Simulation summary

1. Cd2Al2S2Se3 [P-3m1]: HSE06+D3 mass density 4.585 g/cm^3, mean NN distance 2.409 Å, unit-cell parameter a 3.889 Å, length of lattice vector c 16.03 Å, mean bond length between the Cd site and its 6 nearest neighbours 2.729 Å
2. fluorite-type strontium chloride, (001) biaxial strain, ε = -3%: GGA-PBEsol mass density 3.322 g/cm^3, mean NN distance 2.954 Å, min. Cl–1NN distance 2.954 Å, longest Cl bond length in the first coordination shell 2.954 Å, strain perpendicular to the (001) plane 1.899 %; vs experiment: unstrained SrCl2 (fluorite, Fm-3m): density 3.052 g/cm³ (300 K, X-ray)
3. MgSbTe₂Br [C2/m]: HSE06 hybrid DFT mass density 4.928 g/cm^3, mean NN distance 2.801 Å, unit-cell parameter a 14.40 Å, lattice parameter b 4.129 Å, length of lattice vector c 10.92 Å, conventional unit-cell parameter β 92.96 degrees
4. In2SbAs [P-4m2]: GGA-PBEsol mass density 5.643 g/cm^3, mean NN distance 2.716 Å, unit-cell parameter a 4.468 Å, length of lattice vector c 12.57 Å, mean bond length between the Sb site and its 4 nearest neighbours 2.796 Å
5. Ba₄MgAl [P4/mmm]: r2SCAN meta-GGA mass density 3.469 g/cm^3, mean NN distance 3.652 Å, unit-cell parameter a 4.288 Å, length of lattice vector c 15.64 Å, mean bond length between the Al site and its 8 nearest neighbours 3.582 Å
6. IrSb₂ [Fm3̄m]: r2SCAN meta-GGA mass density 10.76 g/cm^3, mean NN distance 2.795 Å, unit-cell parameter a 6.456 Å, mean bond length between the Sb site and its 4 nearest neighbours 2.795 Å; vs experiment: IrSb2 (P21/c): density 10.98 g/cm³ (300 K)
7. ZnAlGaSe₂STe [P1]: GGA-PBEsol mass density 4.662 g/cm^3, mean NN distance 2.377 Å, unit-cell parameter a 5.542 Å, lattice parameter b 5.631 Å, length of lattice vector c 6.653 Å, mean bond length between the Al site and its 4 nearest neighbours 2.430 Å
8. Ga3BN4 [P63mc]: r2SCAN meta-GGA mass density 5.825 g/cm^3, mean NN distance 1.720 Å, unit-cell parameter a 6.059 Å, length of lattice vector c 4.950 Å, average distance between Ga and its 4 nearest neighbours 1.944 Å, average distance between B and its 4 nearest neighbours 1.621 Å
9. chalcopyrite zinc silicon nitride: r2SCAN meta-GGA mass density 4.931 g/cm^3, mean NN distance 1.819 Å, unit-cell parameter a 4.441 Å, length of lattice vector c 8.299 Å, mean bond length between the Zn site and its 4 nearest neighbours 2.039 Å
10. Mg₃SSeTe [Cm]: r2SCAN meta-GGA mass density 3.168 g/cm^3, mean NN distance 2.536 Å, unit-cell parameter a 14.13 Å, lattice parameter b 4.261 Å, length of lattice vector c 5.986 Å, conventional unit-cell parameter β 115.1 degrees
11. Zn₈Al [I4/mmm]: r2SCAN meta-GGA mass density 6.968 g/cm^3, mean NN distance 2.727 Å, unit-cell parameter a 8.232 Å, length of lattice vector c 3.869 Å, mean bond length between the Zn site and its 12 nearest neighbours 2.740 Å
12. Hg₂SSe [R3m]: r2SCAN meta-GGA mass density 7.660 g/cm^3, mean NN distance 2.592 Å, unit-cell parameter a 4.279 Å, length of lattice vector c 21.01 Å, mean bond length between the Hg site and its 4 nearest neighbours 2.623 Å
13. BeCd₂S₃ [I4̄m2]: r2SCAN meta-GGA mass density 4.290 g/cm^3, mean NN distance 2.356 Å, unit-cell parameter a 3.837 Å, length of lattice vector c 17.35 Å, mean bond length between the Be site and its 4 nearest neighbours 2.197 Å
14. ScRhNiLi [F4̄3m]: r2SCAN meta-GGA mass density 6.353 g/cm^3, mean NN distance 2.627 Å, unit-cell parameter a 6.066 Å, mean bond length between the Li site and its 8 nearest neighbours 2.627 Å
15. A15 Cr₃Pt: r2SCAN meta-GGA mass density 11.70 g/cm^3, mean NN distance 2.387 Å, unit-cell parameter a 4.637 Å, mean bond length between the Pt site and its 12 nearest neighbours 2.592 Å; vs experiment: a = 4.706 Å (A15)
16. CsRbIBr [Imm2]: r2SCAN meta-GGA mass density 3.552 g/cm^3, mean NN distance 3.610 Å, unit-cell parameter a 5.027 Å, lattice parameter b 18.07 Å, length of lattice vector c 8.754 Å, average distance between Br and its 6 nearest neighbours 3.635 Å
17. Ta₆Cr₂FeCo₃ [Immm]: r2SCAN meta-GGA mass density 13.62 g/cm^3, mean NN distance 2.648 Å, unit-cell parameter a 4.350 Å, lattice parameter b 6.120 Å, length of lattice vector c 13.03 Å, mean bond length between the Fe site and its 8 nearest neighbours 2.664 Å
18. MnNiIrSn [Pmmm]: GGA-PBEsol mass density 12.33 g/cm^3, mean NN distance 2.675 Å, unit-cell parameter a 3.673 Å, lattice parameter b 3.889 Å, length of lattice vector c 4.002 Å, mean bond length between the Ni site and its 12 nearest neighbours 2.727 Å
19. K₂Li₂SSe [P4mm]: GGA-PBEsol mass density 2.507 g/cm^3, mean NN distance 2.778 Å, unit-cell parameter a 4.366 Å, length of lattice vector c 7.059 Å, mean bond length between the K site and its 9 nearest neighbours 3.258 Å
20. Mg₄ZnS₄Te [Imm2]: r2SCAN meta-GGA mass density 2.904 g/cm^3, mean NN distance 2.466 Å, unit-cell parameter a 4.086 Å, lattice parameter b 4.086 Å, length of lattice vector c 28.67 Å, mean bond length between the Mg site and its 4 nearest neighbours 2.529 Å
21. Ga₅AlN₆ [Cmmm]: r2SCAN meta-GGA mass density 6.916 g/cm^3, mean NN distance 2.081 Å, unit-cell parameter a 4.189 Å, lattice parameter b 12.58 Å, length of lattice vector c 4.188 Å, mean bond length between the Ga site and its 6 nearest neighbours 2.098 Å
22. K₄AgCl₅ [R3̄m]: r2SCAN meta-GGA mass density 2.561 g/cm^3, mean NN distance 3.037 Å, unit-cell parameter a 4.339 Å, length of lattice vector c 52.69 Å, mean bond length between the K site and its 6 nearest neighbours 3.117 Å
23. Ag4Br3I [Pm-3m]: HSE06 hybrid DFT mass density 6.392 g/cm^3, mean NN distance 2.959 Å, unit-cell parameter a 5.919 Å, average distance between Ag and its 6 nearest neighbours 2.959 Å
24. Y₂ZnFe₃ [R3̄m]: GGA-PBEsol mass density 7.240 g/cm^3, mean NN distance 2.684 Å, unit-cell parameter a 5.055 Å, length of lattice vector c 12.77 Å, mean bond length between the Fe site and its 6 nearest neighbours 2.545 Å
25. SrHfF₆ [Fm3̄m]: r2SCAN meta-GGA mass density 3.659 g/cm^3, mean NN distance 2.054 Å, unit-cell parameter a 8.837 Å, mean bond length between the Hf site and its 6 nearest neighbours 2.003 Å
26. BAl₃N₃Sb [P3m1]: r2SCAN+rVV10 mass density 3.934 g/cm^3, mean NN distance 1.868 Å, unit-cell parameter a 3.100 Å, length of lattice vector c 12.96 Å, mean radius of the first coordination shell around the boron site 1.438 Å
27. Zr₂Ir₃Ga₂ [R3̄m]: r2SCAN meta-GGA mass density 12.19 g/cm^3, mean NN distance 2.574 Å, unit-cell parameter a 4.556 Å, length of lattice vector c 20.42 Å, mean bond length between the Ga site and its 11 nearest neighbours 2.891 Å
28. Ga2Se2Te [R3m]: r2SCAN+rVV10 mass density 5.989 g/cm^3, mean NN distance 2.621 Å, unit-cell parameter a 3.766 Å, length of lattice vector c 28.77 Å, mean bond length between the Ga site and its 6 nearest neighbours 2.686 Å
29. InGa₃As₄ [Pm]: r2SCAN meta-GGA mass density 5.366 g/cm^3, mean NN distance 2.472 Å, unit-cell parameter a 6.713 Å, lattice parameter b 4.069 Å, length of lattice vector c 7.064 Å, conventional unit-cell parameter β 90.00 degrees
30. MgIrZn [I4mm]: r2SCAN meta-GGA mass density 10.53 g/cm^3, mean NN distance 2.618 Å, unit-cell parameter a 3.155 Å, length of lattice vector c 8.928 Å, mean bond length between the Ir site and its 14 nearest neighbours 2.846 Å
31. Ti₆Ru₂Zn₃Cd [I4mm]: GGA-PBEsol mass density 7.272 g/cm^3, mean NN distance 2.673 Å, unit-cell parameter a 4.350 Å, length of lattice vector c 19.25 Å, average distance between Zn and its 8 nearest neighbours 2.723 Å, average distance between Cd and its 8 nearest neighbours 2.796 Å
32. BaPt₂Cu₂ [I4/mmm]: r2SCAN meta-GGA mass density 10.97 g/cm^3, mean NN distance 2.706 Å, unit-cell parameter a 4.326 Å, length of lattice vector c 10.59 Å, mean bond length between the Cu site and its 4 nearest neighbours 2.552 Å